Computed values

* Dy2CdS4 (Fd-3m): r2SCAN+rVV10 square root of the per-axis mean-square displacement (MSD) of Dy at 0 K 0.036 Å, square root of the per-axis mean-square displacement (MSD) of Cd at 0 K 0.043 Å, square root of the per-axis mean-square displacement (MSD) of S at 0 K 0.052 Å
* Ba3AgNb2O9 (C2/m): r2SCAN meta-GGA (remark: without LO-TO splitting) highest optical phonon frequency at Γ 803 cm^-1